Computed values

| Formula | Space group | Case | Functional | Remark | Result |
|---|---|---|---|---|---|
| amorphous In-Ga oxide (In:Ga = 1:5) | - | O atom (bonded to 1 In and 2 Ga; 2.32 Å from the defect) at an O vacancy holding one H (charge +1; as H on metal; the missing O was bonded to 3 Ga; nearest metals Ga at 1.7 Å, Ga at 2.1 Å, Ga at 2.2 Å, Ga at 3.4 Å and Ga at 3.6 Å) | r2SCAN meta-GGA | such values missed their lab check; a learned potential made the glass; the structure isn't a minimum in HSE06 | nuclear quadrupole coupling constant C_Q of ¹⁷O 5.82 MHz; quadrupole asymmetry parameter η 0.78 |
| amorphous indium zinc oxide with an atomic In:Zn ratio of 1:3 | - | Zn atom (bonded to 4 O; 3.94 Å from the defect) at an O vacancy with one H 4.1 Å away (charge -1; as H on metal; the missing O was bonded to 1 In and 3 Zn; the metals nearest to the vacant site are In at 1.4 Å, Zn at 1.8 Å, Zn at 2.1 Å, Zn at 2.7 Å and Zn at 3.3 Å) | LAK on r²SCAN geometries | such values missed their lab check; a learned potential made the glass; it may ionize in a larger cell; metals trap two of the electrons, and in HSE06 such forms are almost never as stable as charge +1 | C_Q(⁶⁷Zn) 16.5 MHz |
| gas-phase dissociative electron attachment e⁻ + V(O)Et3 → V(O)Et2 + C2H5⁻ | - | - | ωB97M-V//ωB97X-D3(BJ) | not checked against measurements | minimum energy thermochemically required for the reaction at 0 K 2.17 eV |
| (101) surface of α-cristobalite SiO2 with a single-silanol density of 4.9 per nm² | - | one impact of a neutral 25 eV Ar atom, incident along the normal, aimed at a point 0.1 Å from the highest Si atom, on a line that passes 0.87 Å from O at the top and 1.68 Å from H 0.1 Å above the top, slab at 0 K, at the moment of the greatest force on the projectile | PBEsol on r²SCAN geometries | not checked against measurements; one trajectory, not a mean | E_pot − E_pot(slab at rest, projectile at ∞) 6.25 eV |
| cleavage of the Si–O bond in the Al silicate model cluster SiF3-OAl(OH)2(H2O) by aqueous HF in the presence of H3O⁺ | - | 3 further explicit waters, etchant at 1 mol/L, its parts already together, associative path | PBE0-D3(BJ)/SMD//B3LYP-D4 | this method missed its lab check; the change with temperature is unreliable; the metal has fewer neighbors than in many solids, so may react far more easily than its film; the metal may hold too few waters; forms with a further bridge, which can be much lower, were left out | log₁₀(k_TST/s⁻¹) per bond (80 °C, [preassociated etchant] = 1 M) 6.0 |
| Cu (copper) | Fm-3m, #225 | vacancy-assisted Sc migration, on Cu's site, paired with a vacancy of Cu | r2SCAN meta-GGA | - | net atomic charge of Sc from Bader analysis, lowest-energy state 1.55 e; magnetic moment of the scandium atom in the minimum-energy configuration 0 μB; defect-induced volume change upon relaxation, lowest-energy state 5.0 Å3; shortest Sc–Cu interatomic distance in the most stable configuration 2.55 Å |
| bare Co(0001) slab | - | F atom (bonded to W, and to 2 Co of the surface) of intact adsorbed WF6, coverage 1.19 per nm² | RPBE ΔSCF on r²SCAN+rVV10 geometries | not checked against measurements; partly dissociated, with a bond stretched by over 18% | F 1s binding energy shift relative to F bonded to W in gas-phase WF6 (work function of the adsorbate-free surface added) -4.72 eV |
| As2Se3 in the amorphous state | - | reaction As-Se + H2 → As-H + H-Se of one molecule with one As-Se bond, at one 2.44 Å bond picked for a low transition state, with the attacked As bonded to 3 Se, and the leaving Se to 2 As at an angle of 84° to the bond, at the transition state | r²SCAN+rVV10 | a learned potential made the glass; other bonds change too | partial charge of the attacked arsenic from Bader analysis 0.58 e; Bader charge on the leaving Se atom -0.44 e; Bader charge q of the attacking H from the incoming molecule -0.13 e; AIM charge on the hydrogen atom being transferred 0.09 e |
| RuTi | Pm-3m | Os migration by the vacancy mechanism, on Ti's site, paired with a vacancy of Ti | RPBE on r²SCAN geometries | not checked against measurements; an upper bound; activation energies built on it missed their lab check | migration energy for three-dimensional diffusion 2.73 eV; peak energy of the highest impurity–vacancy exchange step, measured from the most strongly bound impurity–vacancy pair 1.87 eV |
| surface obtained by adding 10.2 Cl atoms per nm² to pristine Si(100) with tilted dimers in p(2×2) order | - | one impact of a neutral 50 eV Ar atom, incident along the normal, aimed at a point 0.1 Å from the middle of the widest gap between the top atoms, on a line that passes 0.29 Å from Cl 1.1 Å below the top and 0.60 Å from Si 3.0 Å below the top, slab at 0 K | r²SCAN molecular dynamics | one trajectory, not a mean | distance of closest approach between the projectile and any Cl atom 1.36 Å; distance of closest approach between the projectile and any Si atom 2.93 Å; max. recoil energy (target Si atoms) 16.47 eV; max. recoil energy (target Cl atoms) 33.74 eV |
| transfer of one hydrogen atom from (CH3)2NNH2* to the surface, leaving CH3N(CH2)NH2*, on Rh(111) initially covered with 1.9 EtCp groups/nm² | - | 1.57 nm² cell | optB88-vdW//rev-vdW-DF2 | the same calculation in rev-vdW-DF2 missed its lab check on clean surfaces' barriers | activation barrier relative to the adsorbed reactant 0.82 eV |
| Mo(110) covered by a half-monolayer O adlayer in threefold hollows, (2×1) periodicity | - | one impact of a neutral 15 eV Ar atom, incident along the normal, aimed at a point 0.1 Å from the highest atom, which is O, on a line that passes 0.10 Å from O 1.1 Å above the top and 1.65 Å from Mo at the top, slab at 0 K, at the moment of the greatest force on the projectile | r2SCAN meta-GGA | not checked against measurements; one trajectory, not a mean | E_pot − E_pot(slab at rest, projectile at ∞) 6.95 eV |